DFT results

compound & symmetry & method & E$_{surf}$ [J/m²] \\
\hline
PrPdSn(20$\bar{2}$1) surface & #189 & r2SCAN meta-GGA & 1.1 \\
Tb$_{16}$AlP$_{15}$(310) surface & #229 & DFT (PBEsol) & 1.1 \\